Computed values

gaseous SnHBr, name: bromohydridotin / G0W0@ωB97X-D3(BJ)//ωB97X-D3(BJ) (remark: not checked against measurements) / binding energy of occupied level 2, counted from the highest, with levels of like energy grouped: 10.7 eV / binding energy of occupied level 3, counted from the highest, with levels of like energy grouped: 11.7 eV / binding energy of occupied level 4, counted from the highest, with levels of like energy grouped: 15.8 eV / binding energy of occupied level 5, counted from the highest, with levels of like energy grouped: 23.5 eV
gaseous [InI3]2, name: indium triiodide dimer / G0W0@ωB97X-D3(BJ)//ωB97X-D3(BJ) (remark: not checked against measurements) / binding energy of occupied level 2, counted from the highest, with levels of like energy grouped: 9.8 eV / binding energy of occupied level 3, counted from the highest, with levels of like energy grouped: 10.1 eV / binding energy of occupied level 4, counted from the highest, with levels of like energy grouped: 10.3 eV / binding energy of occupied level 5, counted from the highest, with levels of like energy grouped: 10.7 eV / binding energy of occupied level 6, counted from the highest, with levels of like energy grouped: 10.8 eV / binding energy of occupied level 7, counted from the highest, with levels of like energy grouped: 11.2 eV
gaseous GaMe2(OtBu), name: (tert-butoxo)dimethylgallium / G0W0@ωB97X-D3(BJ)//ωB97X-D3(BJ) (remark: not checked against measurements) / binding energy of occupied level 2, counted from the highest, with levels of like energy grouped: 9.8 eV / binding energy of occupied level 3, counted from the highest, with levels of like energy grouped: 10.3 eV / binding energy of occupied level 4, counted from the highest, with levels of like energy grouped: 12.2 eV / binding energy of occupied level 5, counted from the highest, with levels of like energy grouped: 12.2 eV / binding energy of occupied level 6, counted from the highest, with levels of like energy grouped: 13.0 eV / binding energy of occupied level 7, counted from the highest, with levels of like energy grouped: 13.7 eV
gaseous AlOF, name: fluorooxoaluminium / G0W0@ωB97X-D3(BJ)//ωB97X-D3(BJ) (remark: not checked against measurements) / binding energy of occupied level 2, counted from the highest, with levels of like energy grouped: 11.8 eV / binding energy of occupied level 3, counted from the highest, with levels of like energy grouped: 16.9 eV / binding energy of occupied level 4, counted from the highest, with levels of like energy grouped: 18.3 eV / binding energy of occupied level 5, counted from the highest, with levels of like energy grouped: 27.1 eV / binding energy of occupied level 6, counted from the highest, with levels of like energy grouped: 37.9 eV
gaseous AlMe2(OEt), name: ethoxodimethylaluminium / G0W0@ωB97X-D3(BJ)//ωB97X-D3(BJ) (remark: not checked against measurements) / binding energy of occupied level 2, counted from the highest, with levels of like energy grouped: 10.5 eV / binding energy of occupied level 3, counted from the highest, with levels of like energy grouped: 10.8 eV / binding energy of occupied level 4, counted from the highest, with levels of like energy grouped: 12.2 eV / binding energy of occupied level 5, counted from the highest, with levels of like energy grouped: 13.2 eV / binding energy of occupied level 6, counted from the highest, with levels of like energy grouped: 13.6 eV / binding energy of occupied level 7, counted from the highest, with levels of like energy grouped: 13.9 eV
gaseous InCl(PH3), name: chloro(phosphine)indium / G0W0@ωB97X-D3(BJ)//ωB97X-D3(BJ) (remark: not checked against measurements) / binding energy of occupied level 2, counted from the highest, with levels of like energy grouped: 10.2 eV / binding energy of occupied level 3, counted from the highest, with levels of like energy grouped: 10.5 eV / binding energy of occupied level 4, counted from the highest, with levels of like energy grouped: 11.0 eV / binding energy of occupied level 5, counted from the highest, with levels of like energy grouped: 13.0 eV / binding energy of occupied level 6, counted from the highest, with levels of like energy grouped: 14.2 eV / binding energy of occupied level 7, counted from the highest, with levels of like energy grouped: 21.2 eV
gaseous Ga(tBu), name: (tert-butyl)gallium / G0W0@ωB97X-D3(BJ)//ωB97X-D3(BJ) (remark: not checked against measurements) / binding energy of occupied level 2, counted from the highest, with levels of like energy grouped: 11.6 eV / binding energy of occupied level 3, counted from the highest, with levels of like energy grouped: 11.7 eV / binding energy of occupied level 4, counted from the highest, with levels of like energy grouped: 13.1 eV / binding energy of occupied level 5, counted from the highest, with levels of like energy grouped: 13.6 eV / binding energy of occupied level 6, counted from the highest, with levels of like energy grouped: 14.9 eV / binding energy of occupied level 7, counted from the highest, with levels of like energy grouped: 15.6 eV
gaseous GaCl3(py), name: trichloro(pyridine)gallium / G0W0@ωB97X-D3(BJ)//ωB97X-D3(BJ) (remark: not checked against measurements) / binding energy of occupied level 2, counted from the highest, with levels of like energy grouped: 11.1 eV / binding energy of occupied level 3, counted from the highest, with levels of like energy grouped: 11.3 eV / binding energy of occupied level 4, counted from the highest, with levels of like energy grouped: 11.4 eV / binding energy of occupied level 5, counted from the highest, with levels of like energy grouped: 12.0 eV / binding energy of occupied level 6, counted from the highest, with levels of like energy grouped: 12.6 eV / binding energy of occupied level 7, counted from the highest, with levels of like energy grouped: 12.8 eV
gaseous TeMe(OSiMe3), name: methyl(trimethylsiloxo)tellurium / G0W0@ωB97X-D3(BJ)//ωB97X-D3(BJ) (remark: not checked against measurements) / binding energy of occupied level 2, counted from the highest, with levels of like energy grouped: 10.1 eV / binding energy of occupied level 3, counted from the highest, with levels of like energy grouped: 10.6 eV / binding energy of occupied level 4, counted from the highest, with levels of like energy grouped: 11.0 eV / binding energy of occupied level 5, counted from the highest, with levels of like energy grouped: 12.5 eV / binding energy of occupied level 6, counted from the highest, with levels of like energy grouped: 13.0 eV / binding energy of occupied level 7, counted from the highest, with levels of like energy grouped: 13.5 eV
gaseous Zn(OH)(acac), name: (acetylacetonato)(hydroxo)zinc / G0W0@ωB97X-D3(BJ)//ωB97X-D3(BJ) (remark: not checked against measurements) / binding energy of occupied level 2, counted from the highest, with levels of like energy grouped: 10.2 eV / binding energy of occupied level 3, counted from the highest, with levels of like energy grouped: 10.4 eV / binding energy of occupied level 4, counted from the highest, with levels of like energy grouped: 11.0 eV / binding energy of occupied level 5, counted from the highest, with levels of like energy grouped: 11.8 eV / binding energy of occupied level 6, counted from the highest, with levels of like energy grouped: 12.7 eV / binding energy of occupied level 7, counted from the highest, with levels of like energy grouped: 13.4 eV
gaseous GaH3(NMe3), name: trihydrido(trimethylamine)gallium / G0W0@ωB97X-D3(BJ)//ωB97X-D3(BJ) (remark: not checked against measurements) / binding energy of occupied level 2, counted from the highest, with levels of like energy grouped: 10.7 eV / binding energy of occupied level 3, counted from the highest, with levels of like energy grouped: 13.9 eV / binding energy of occupied level 4, counted from the highest, with levels of like energy grouped: 14.2 eV / binding energy of occupied level 5, counted from the highest, with levels of like energy grouped: 14.2 eV / binding energy of occupied level 6, counted from the highest, with levels of like energy grouped: 15.0 eV / binding energy of occupied level 7, counted from the highest, with levels of like energy grouped: 16.9 eV
gaseous GaCl(NMe2)2, name: chlorobis(dimethylamido)gallium / G0W0@ωB97X-D3(BJ)//ωB97X-D3(BJ) (remark: not checked against measurements) / binding energy of occupied level 2, counted from the highest, with levels of like energy grouped: 9.0 eV / binding energy of occupied level 3, counted from the highest, with levels of like energy grouped: 11.2 eV / binding energy of occupied level 4, counted from the highest, with levels of like energy grouped: 11.6 eV / binding energy of occupied level 5, counted from the highest, with levels of like energy grouped: 11.8 eV / binding energy of occupied level 6, counted from the highest, with levels of like energy grouped: 12.0 eV / binding energy of occupied level 7, counted from the highest, with levels of like energy grouped: 13.2 eV